DFT results

DFT-r2SCAN gives YScO3 (P21/m) a mean bond length between the Y site and its 7 nearest neighbours of 2.352 Å.